HSE06 hybrid DFT gives a substitutional Ca impurity at the Ga site adjacent to a substitutional P impurity at the N site (Ca_Ga–P_N) in gallium(III) nitride (GaN) (in its lowest form at each charge) (remark: the pair may not be bound; not checked against measurements) a relaxation volume in charge state -1 with the Fermi level at the valence band maximum of 24.3 Å³, a V_rel (q = -1, E_F = CBM) of 18.2 Å³, a sensitivity of the defect formation energy to biaxial tensile strain in the (001) plane, charge state -1, electron chemical potential at the VBM of -541 meV/% and a strain coefficient of the formation energy for uniaxial stress along [100], tension positive, charge state q = -1, E_F = VBM of -184 meV/%.
DD-r²SCAN predicts that Ge on La's site next to Ge on La's site in hexagonal La2O3 (P-3m1) (in its lowest form at each charge) (remark: not checked against measurements) has a relaxation volume in charge state -2 with the Fermi level at the valence band maximum of 10.4 Å³, a V_rel (q = -2, E_F = CBM) of 9.4 Å³, a sensitivity of the defect formation energy to biaxial tensile strain in the (001) plane, charge state -2, electron chemical potential at the VBM of -56 meV/%, a rate of change of the formation energy with uniaxial-stress tensile strain along [100], q = -2, Fermi energy at the valence band edge, lowest value over orientations of -68 meV/% and a maximum strain derivative of the defect formation energy over orientations, uniaxial tension along [100], charge state -2, Fermi level at the VBM of 42 meV/%.
r2SCAN meta-GGA predicts that a substitutional F impurity at the O site adjacent to a substitutional Y impurity at the Hf site (F_O–Y_Hf) in polar orthorhombic hafnium dioxide (Pca2_1) (in its lowest form at each charge) (remark: not checked against measurements) has a relaxation volume ΔV_rel of the 0 charge state of 6.8 Å³, a slope of the defect formation energy versus biaxial strain in the (001) plane (tensile positive) for charge state 0 of -118 meV/% and a strain derivative of the defect formation energy under uniaxial tension along [100], charge state 0 of -38 meV/%.
HSE06 hybrid DFT predicts that a substitutional Mg impurity at the Al site adjacent to a substitutional Y impurity at the Al site (Mg_Al–Y_Al) in alpha-aluminium oxide (R-3c) (in its lowest form at each charge) (remark: not checked against measurements) has a relaxation volume in charge state -1 with the Fermi level at the valence band maximum of 18.2 Å³, a V_rel (q = -1, E_F = CBM) of 10.0 Å³, a sensitivity of the defect formation energy to biaxial tensile strain in the (001) plane, charge state -1, electron chemical potential at the VBM of -617 meV/%, a rate of change of the formation energy with uniaxial-stress tensile strain along [100], q = -1, Fermi energy at the valence band edge, lowest value over orientations of -232 meV/% and a maximum strain derivative of the defect formation energy over orientations, uniaxial tension along [100], charge state -1, Fermi level at the VBM of -202 meV/%.